compound & symmetry & theory & result \\
\hline
PbZnS$_2$O$_8$ & R-3, rhombohedral & r²SCAN shifted to the HSE06 gap & ordinary refractive index at 589 nm 1.85; refractive index at 589 nm for light polarized along c 1.82 \\
CuGdCaS$_3$ & Cmcm, orthorhombic & r²SCAN shifted to the HSE06 gap & index of refraction along a at a wavelength of 589 nm 2.69; RI at 589 nm (along b) 2.60; refractive index at 589 nm for light polarized along c 2.67 \\